First-principles data

When MgZnPb2Br8 (#12) is calculated with rVV10, the electron band mass is 0.54 m₀.